Calculations on an H atom (neighbours Zn at 1.81 Å (which has 4 O), Zn at 1.94 Å (4 O); nearest O at 2.32 and 2.58 Å) with the most spin in its sphere at interstitial H (charge 0; as H on metal; nearest metals Zn at 1.8 Å, Zn at 1.9 Å, Ga at 2.5 Å, Zn at 2.8 Å and Ga at 3.2 Å) in a-InGaZnO$_{4}$ (cooling rate 3 K/ps) with DFT-r2SCAN (remark: a learned potential made the glass; the structure isn't a minimum in HSE06; this form is never the stable one in HSE06) yield a one-third of the trace of the ¹H hyperfine tensor of 779 MHz, a principal value of A(¹H) with the smallest magnitude of 778 MHz, a principal value of A(¹H) with the second-largest magnitude of 779 MHz and a ¹H HFCC (largest-magnitude principal component) of 781 MHz.